DFT-r2SCAN predicts that a Ni3In4(001) slab (C2/m) (thickness t = 14.7 Å) has a vacuum work function of 4.22 eV.

vdW-DF3-opt2 gives a Pd2Te(001) slab (I4/mmm) (thickness t = 4.1 Å) a vacuum work function of 4.60 eV.

DFT-r2SCAN predicts that a BaAg2Zn2(100) slab (I4/mmm) (thickness t = 9.4 Å) has a vacuum work function of 3.21 eV.

HSEsol gives an IrRhCoAl3(110) slab (P4mm) (thickness t = 4.2 Å) (remark: doubtful: the k-mesh, or the interpolation on it, may be too coarse) a vacuum work function of 4.87 eV.